- bcc Fe (Im-3m), (001) surface, 8.5 Å film: PBE workfunction 3.91 eV [measured: work function 4.4 eV ((001) face, approximate value)]
- SnGeSiN4 (Pm): PBE unit-cell edge length a 8.221 Å, lattice parameter b 3.153 Å, unit-cell edge length c 8.271 Å
- N₈SiTi₅ (I4̄, no. 82), neutral N self-interstitial, 28-atom cell, from the pure elements: PBEsol (remark: doubtful: it includes the strain energy of another functional's geometry) E_f 1.64 eV
- Be2BrCl3 (Cm): HSE06@PBE calculated Eg 7.34 eV
- alpha-cristobalite O₂Si, (100) surface plane, 5.0 Å film: SCAN VBM depth below vacuum 9.01 eV [measured: O2Si (amorphous): ionisation energy 9.4 eV]
- NbS₃Se₃W₂ (Cm, no. 8), sheet, 1 layer: PBE+D3(BJ) cleaving energy 0.61 J m⁻²
- HfN₆Ti₅ (P2/m, no. 10): revPBE D(E) averaged from about 0.4 eV below to about 0.4 eV above EF 0.396 states/eV per atom
- C₆PbSi₅ (P3m1, no. 156): PBEsol calculated largest energy gap near the Fermi level 0.206 eV, calculated occupied-unoccupied gap 0.206 eV
- cubic F₃MgRb, neutral vacancy on the Rb sublattice, 40-atom cell, from the pure elements: PBEsol (remark: doubtful) E_f 6.59 eV
- Hf2Ti2CN3 (R-3m): PBE cell volume per atom 10.9 Å^3/atom
- VNbS4 (Cmmm), (010) surface, 16.6 Å film: vdW-DF-cx workfunction 5.35 eV
- Al₂Th (Fd3̄m, no. 227), substitutional Ge impurity at the Al site, 1 in 16: LDA (remark: doubtful: it includes the strain energy of another functional's geometry) substitutional energy -0.18 eV
- GaIn₃O₆ (R3, no. 146), substitutional Si impurity at the In site (site 2 of 3), 1 in 12: PBEsol substitutional energy -1.85 eV
- pyrite-type RuS₂, (001) surface plane, 11.2 Å film: HSE06 calculated Eg 1.93 eV [measured: bulk RuS2 (pyrite, Pa-3): band gap 1.3 eV (indirect, approximate, optical absorption)]
- As₂CaCd₂ (P3̄m1, no. 164), (112̄0) surface plane, 4.5 Å film: PBE0@PBE VBM depth below vacuum 5.42 eV
- C₆Ge₄SiSn (Cm, no. 8): PBEsol formation energy per atom 0.39 eV per atom
- MoW (C2/m, no. 12), (100) surface plane, 4.4 Å film: PBEsol D(E) averaged from about 0.2 eV below to about 0.2 eV above EF 1.060 states/eV per atom
- Ge₂Si₄TaW₂ (Cm, no. 8), (010) surface plane, 9.2 Å film: PBEsol surface energy per unit area 2.30 J m⁻²
- MgO₂Zn (I4₁/amd, no. 141), (001) surface plane, 10.6 Å film: LDA EA 3.22 eV
- Al₃As₂Y₂, (001) film, about 14 Å thick (on the ordered crystal's own axes): PW91 D(E) averaged from about 0.2 eV below to about 0.2 eV above EF 0.337 states/eV per atom
- Lu2Si3N4O3 (P-421m), (100) surface, 11.4 Å film: PBE surface energy per unit area 2.40 J m⁻²
- CHf₂N₂Ti (Imm2, no. 44), neutral Ti-on-Hf antisite (site 2 of 2), 30-atom cell, from the pure elements: PBE E_f 0.15 eV
- InN₄ScY₂ (I4/mmm, no. 139), (100) surface plane, 7.2 Å film: PBE mean nearest-neighbour distance 2.275 Å, slab thickness between the outermost nuclei 4.795 Å, separation of the closest pair of atoms 2.159 Å
- N₅NiScV₃ (Amm2, no. 38): PBEsol average distance d_avg from Ni to the 3 nearest atoms 1.760 Å